{"formula": "bare (110) face of tungsten", "case": "reaction Ta(NtBu)(NMe2)3 → Ta(NtBu)(NMe2)2* + NMe2* (Ta(NtBu)(NMe2)3 = (tert-butylimido)tris(dimethylamido)tantalum) at a full inhibitor layer of (dimethylamino)trimethylsilane (bound by SiMe3(NMe2) → SiC5H14N* + ½ H2; 2.0 per nm²), at a gas pressure of 10 Pa, in a 1.48 nm² simulation cell", "xc": "transition-state theory on r2SCAN+rVV10", "remark": "not checked against measurements; the inhibitors move aside, over an unknown barrier; the product can fall back, so it assumes a further step that takes 1 s; with estimated vibrations", "log10 of the site-normalised net rate (s⁻¹) at 150 °C, parallel reactions not considered": -37.1, "log10 of the site-normalised net rate (s⁻¹) at 250 °C, parallel reactions not considered": -33.7, "log10 of the site-normalised net rate (s⁻¹) at 350 °C, parallel reactions not considered": -31.3}